Calculated properties

## chd(ads) → cyclo[CH₂CHCHCHCHCH](ads) + H(ads) on PF₃-precovered Ir(111) (2.9 PF₃ per nm²), 1.03 nm² cell, chd: 1,3-cyclohexadiene
RPBE//rev-vdW-DF2 results
remark: any barrier to entering the layer is left out
transition-state level on the energy profile, with the gas-phase reactant as zero: 0.57 eV

## SiCl₂I₂* → SiCl₂I* + I* on Si/Ti-terminated Ti₅Si₃(0001)
r2SCAN+rVV10//rev-vdW-DF2 results
remark: the same calculation in rev-vdW-DF2 missed its lab check; run without spin, with rev-vdW-DF2's change with spin added; the program warned about an electronic state; it probably has a faster way to split; a reactant or product has no intact minimum
transition-state level on the energy profile, with the gas-phase reactant as zero: -2.86 eV

## reaction N2H4* → 2 NH2* on Rh(211) precovered with 1.7 hfac per nm², 1.78 nm² cell, hfac: hexafluoroacetylacetonate
r2SCAN+rVV10//rev-vdW-DF2 results
remark: the same calculation in rev-vdW-DF2 missed its lab check on clean surfaces' barriers; the layer has a lower arrangement that the search missed; the search may have missed a lower arrangement of the layer; any barrier to entering the layer is left out; the slab's lower magnetic state isn't used
transition-state level on the energy profile, with the gas-phase reactant as zero: -1.90 eV

## splitting of HCOOH* into HCO* and OH* on the (321) face of molybdenum with preadsorbed iodine at 5.4 × 10¹⁴ cm⁻², A = 1.11 nm²
RPBE//rev-vdW-DF2 results
remark: the layer rearranges into a higher form than its reference, and a lower one may exist; any barrier to entering the layer is left out
transition-state level on the energy profile, with the gas-phase reactant as zero: 1.25 eV